O(2×2)/Ru(0001) surface with hcp-site O at 1/4 ML coverage, surface Ru atom (bonded to H and 9 Ru, and to P of the adsorbate; 1.1 Å below the adsorbate-free surface's top heavy atom) beside reacted PH3 (split into PH2 (on Ru) and H (on Ru)), coverage 0.99 per nm²
functional: PBEsol ΔSCF on r2SCAN+rVV10 geometries
remark: its lab check passed, but had no case like this; other products may be lower
core-level Ru 3d5/2 binding energy (from the Fermi level, calibrated to one measured line): 279.67 eV
core-level Ru 3d5/2 binding-energy shift (relative to the substrate's own line): -0.32 eV